Simulation summary

When AgCuSe6 [C2/m] (+1% biaxial strain in the (100) plane) is calculated with rev-vdW-DF2, the DOS within ~0.2 eV of E_F is 0.352 states/eV per atom, the strain energy is 0.661 meV atom⁻¹ and the average in-plane stress (σ_xx + σ_yy)/2 (tensile > 0) is 0.444 GPa. We ran optB86b-vdW on Mo2Co5Rh [Amm2] (+3% biaxial strain in the (010) plane) and found that its DOS within ~0.2 eV of E_F is 0.829 states/eV per atom, its electron spin polarization in an energy window around E_F is -2.33 % and its maximum site-projected spin moment is 0.527 μ_B. We ran r2SCAN+D3(BJ) on Hf2NbS5Te [Cm, #8] (-1.5% strain along [100], no Poisson relaxation) and found that its DOS within ~0.2 eV of E_F is 0.353 states/eV per atom, its strain energy is 2.370 meV atom⁻¹ and its uniaxial stress (tension positive) is -2.123 GPa. When AgNiSn6 [R-3, #148] is calculated with PBEsol, the DOS within ~0.2 eV of E_F is 0.439 states/eV per atom. When Fe4NiPt [Cmmm, #65] is calculated with PBEsol+SOC, the DOS within ~0.2 eV of E_F is 0.926 states/eV per atom, the maximum site-projected spin moment is 2.561 μ_B and the largest absolute orbital contribution to an atom's magnetic moment is 0.064 μ_B. When Fe5Ta3 [Cmmm, #65] is calculated with PBEsol, the DOS within ~0.2 eV of E_F is 0.862 states/eV per atom, the electron spin polarization in an energy window around E_F is -31.92 % and the maximum site-projected spin moment is 1.946 μ_B. We ran r2SCAN+SOC on BaCd2Rh3 [P6/mmm, #191] and found that its DOS within ~0.2 eV of E_F is 1.039 states/eV per atom. When Co4LaSi [Cmmm, #65] is calculated with PBEsol+SOC, the DOS within ~0.2 eV of E_F is 1.598 states/eV per atom, the maximum site-projected spin moment is 0.884 μ_B and the largest absolute orbital contribution to an atom's magnetic moment is 0.060 μ_B. We ran r2SCAN on HfLa2Pt4Sc2Zr [C222, #21] and found that its DOS within ~0.2 eV of E_F is 0.771 states/eV per atom, its VRH shear modulus G is 27.82 GPa, its Hill-averaged Young's modulus is 77.08 GPa, its Poisson's ratio from the Hill-averaged bulk and shear moduli is 0.385, its aggregate compressional wave velocity V_P is 3.816 km/s and its polycrystalline transverse sound velocity is 1.649 km/s. When NbRe2S3Se3 [P3m1] is calculated with SCAN+rVV10, the DOS within ~0.2 eV of E_F is 0.781 states/eV per atom. When Al2GaLuO6 [P4/mmm, #123] is calculated with TM, the DOS within ~0.2 eV of E_F is 0.313 states/eV per atom. We ran r2SCAN-L on NiTi2Zn5 [I4/mmm, #139] and found that its DOS within ~0.2 eV of E_F is 0.693 states/eV per atom.